We ran r2SCAN+rVV10 on the Mg-Pd-Bi compound MgPdBi2 [No. 156] and found that its density is 8.76 g/cm³, its energy above competing phases is 186 meV/atom, its cohesive energy is 3.02 eV/atom and its states at Fermi level is 0.50 per eV per atom.
When the chromium tin selenide Cr2SnSe5 [No. 5] is calculated with r2SCAN+rVV10, the density is 5.76 g/cm³, the energy above competing phases is 10 meV/atom and the cohesive energy is 3.74 eV/atom.
When SC16 gallium arsenide [No. 205] is calculated with r2SCAN, the density is 5.70 g/cm³, the energy above competing phases is 164 meV/atom, the cohesive energy is 3.14 eV/atom and the states at Fermi level is 0.00 per eV per atom. In experiments on GaAs (ZnS type, F-43m), the cohesive energy is 146 kcal/mol (atomization enthalpy at 298 K, thermochemical cycle). In experiments on GaAs (sphalerite, F-43m), the density is 5318 kg/m³.
When the manganese aluminum silicide MnAlSi2 [No. 62] is calculated with r2SCAN, the density is 4.35 g/cm³, the energy above competing phases is 146 meV/atom, the cohesive energy is 4.13 eV/atom and the states at Fermi level is 0.20 per eV per atom.
When Au2IrO3 [C2/m] is calculated with r2SCAN, the density is 12.76 g/cm³, the energy above competing phases is 266 meV/atom, the cohesive energy is 4.00 eV/atom and the states at Fermi level is 0.40 per eV per atom.
When TiAsTe [Immm] is calculated with r2SCAN+rVV10, the density is 6.92 g/cm³, the energy above competing phases is -14 meV/atom, the cohesive energy is 4.29 eV/atom and the states at Fermi level is 0.11 per eV per atom.
We ran r2SCAN on the V-Ru-Ag compound V2RuAg [No. 139] and found that its density is 9.02 g/cm³, its energy above competing phases is 430 meV/atom, its cohesive energy is 4.48 eV/atom and its states at Fermi level is 0.81 per eV per atom.
We ran r2SCAN on the tantalum carbide Ta5C3 [No. 12] and found that its density is 14.84 g/cm³, its energy above competing phases is -2 meV/atom, its cohesive energy is 8.54 eV/atom and its states at Fermi level is 0.22 per eV per atom.
When the chromium bismuth arsenide CrBi3As [No. 4] is calculated with r2SCAN+rVV10, the density is 8.92 g/cm³, the energy above competing phases is 84 meV/atom, the cohesive energy is 2.97 eV/atom and the states at Fermi level is 0.28 per eV per atom.
When the copper tungsten selenide Cu3WSe5 [No. 8] is calculated with r2SCAN+rVV10, the density is 6.97 g/cm³, the energy above competing phases is 52 meV/atom, the cohesive energy is 4.09 eV/atom and the states at Fermi level is 0.58 per eV per atom.
When the tantalum niobium carbide Ta2Nb2C3 [No. 12] is calculated with r2SCAN, the density is 11.11 g/cm³, the energy above competing phases is 9 meV/atom, the cohesive energy is 8.04 eV/atom and the states at Fermi level is 0.36 per eV per atom.
We ran r2SCAN+rVV10 on AgGaNb2S5 [P31m] and found that its density is 4.91 g/cm³, its energy above competing phases is 45 meV/atom, its cohesive energy is 4.89 eV/atom and its states at Fermi level is 0.32 per eV per atom.
When the copper chromium selenide Cu4CrSe5 [No. 10] is calculated with r2SCAN+rVV10, the density is 6.03 g/cm³, the energy above competing phases is 17 meV/atom, the cohesive energy is 3.73 eV/atom and the states at Fermi level is 0.45 per eV per atom.
When the iridium tungsten telluride Ir2WTe6 [No. 8] is calculated with r2SCAN+rVV10, the density is 9.71 g/cm³, the energy above competing phases is 77 meV/atom, the cohesive energy is 4.48 eV/atom and the states at Fermi level is 0.24 per eV per atom.
When the strontium titanium hydride SrTi2H6 [No. 62] is calculated with r2SCAN, the density is 3.66 g/cm³, the energy above competing phases is 69 meV/atom, the cohesive energy is 3.31 eV/atom and the states at Fermi level is 0.09 per eV per atom.
When the barium bismuth tin fluoride BaBiSnF7 [No. 19] is calculated with r2SCAN+rVV10, the density is 6.19 g/cm³, the energy above competing phases is 10 meV/atom and the cohesive energy is 4.54 eV/atom.
When molybdenum monosulfide (MoS) [No. 62] is calculated with r2SCAN+rVV10, the density is 7.35 g/cm³, the energy above competing phases is 220 meV/atom, the cohesive energy is 5.06 eV/atom and the states at Fermi level is 0.74 per eV per atom.
We ran r2SCAN on lanthanum monofluoride (LaF) [No. 164] (no spin) and found that its density is 5.19 g/cm³, its cohesive energy is 5.08 eV/atom and its states at Fermi level is 0.394 per eV per atom.
We ran r2SCAN+rVV10 on the Sn-Bi compound Sn3Bi2 [No. 164] and found that its density is 7.33 g/cm³, its energy above competing phases is 5 meV/atom, its cohesive energy is 3.09 eV/atom and its states at Fermi level is 0.05 per eV per atom.
We ran r2SCAN+rVV10 on Ga2GeSb [No. 8] and found that its density is 5.60 g/cm³, its energy above competing phases is 35 meV/atom, its cohesive energy is 3.30 eV/atom and its states at Fermi level is 0.09 per eV per atom.
We ran r2SCAN+rVV10 on the aluminum molybdenum telluride Al2MoTe4 [No. 12] and found that its density is 4.97 g/cm³, its energy above competing phases is 88 meV/atom, its cohesive energy is 3.72 eV/atom and its states at Fermi level is 0.15 per eV per atom.
We ran r2SCAN on Be2CON2 [No. 31] and found that its density is 2.84 g/cm³, its energy above competing phases is 22 meV/atom and its cohesive energy is 5.97 eV/atom.
When InGe3N3 [No. 14] is calculated with r2SCAN, the density is 5.34 g/cm³, the energy above competing phases is 171 meV/atom and the cohesive energy is 4.01 eV/atom.
We ran r2SCAN on the barium tungsten oxide BaW2O7 [No. 2] and found that its density is 6.74 g/cm³, its energy above competing phases is 22 meV/atom and its cohesive energy is 6.41 eV/atom.
When the iron gold arsenide Fe2AuAs [No. 8] is calculated with r2SCAN+rVV10, the density is 10.93 g/cm³, the energy above competing phases is 83 meV/atom, the cohesive energy is 4.17 eV/atom and the states at Fermi level is 0.45 per eV per atom.
When the strontium hafnium oxide SrHf2O5 [No. 14] is calculated with r2SCAN, the density is 9.38 g/cm³, the energy above competing phases is 101 meV/atom and the cohesive energy is 7.20 eV/atom.
We ran r2SCAN+U on brownmillerite-type Ca2CoAlO5 and found that its density is 3.90 g/cm³, its energy above competing phases is 41 meV/atom and its states at Fermi level is 0.08 per eV per atom.
We ran r2SCAN on the hafnium boride Hf2B [No. 140] and found that its density is 12.85 g/cm³, its energy above competing phases is 195 meV/atom, its cohesive energy is 6.65 eV/atom and its states at Fermi level is 0.79 per eV per atom.
When the thallium lanthanum telluride TlLaTe2 [No. 166] is calculated with r2SCAN+rVV10, the density is 6.65 g/cm³, the energy above competing phases is -2 meV/atom and the cohesive energy is 4.22 eV/atom.
We ran r2SCAN on Mn4FeGe [Cmmm] and found that its density is 7.22 g/cm³, its energy above competing phases is 26 meV/atom, its cohesive energy is 3.66 eV/atom and its states at Fermi level is 0.57 per eV per atom.
When W2Ge [I4/mmm] is calculated with r2SCAN, the density is 15.91 g/cm³, the energy above competing phases is 335 meV/atom, the cohesive energy is 6.27 eV/atom and the states at Fermi level is 0.74 per eV per atom.
When the hafnium nickel arsenide HfNiAs2 [No. 62] is calculated with r2SCAN+rVV10, the density is 9.44 g/cm³, the energy above competing phases is 91 meV/atom, the cohesive energy is 5.11 eV/atom and the states at Fermi level is 0.28 per eV per atom.